[r²SCAN ΔSCF on r²SCAN+rVV10 geometries] hydroxylated monoclinic ZrO2(-111), with 4.5 bridging OH per nm², surface Zr atom (bonded to 6 O, and to F of the adsorbate; 1.5 Å below the adsorbate-free surface's top heavy atom; one of 2 alike) beside intact adsorbed SiF4, coverage 0.75 per nm² (remark: its lab check passed, but had no case like this; a bond of the surface opens; less sure for a transition metal in a compound): Zr 3d5/2 CLS relative to the substrate component = 0.20 eV, initial-state part of BE(Zr 3d5/2) − BE(substrate Zr 3d5/2) = 0.07 eV, core-hole screening contribution to the Zr 3d5/2 BE shift relative to the substrate signal = 0.13 eV